First-principles data

With r2SCAN, we obtain for the C–vacancy complex (C_i–v_Hf) in Al3Hf (space group I4/mmm) (D0_22 structure) (remark: not checked against measurements; probably only metastable against splitting into two defects) a formation energy relative to the most stable C site in the extreme Al-rich limit, where a native defect has zero formation energy of 0.70 eV, a formation energy relative to the most stable C site in the extreme Hf-rich limit, where a native defect has zero formation energy of 3.12 eV and a relative formation energy of C (most stable site = 0) at chemical potentials midway between the two limits of 1.91 eV.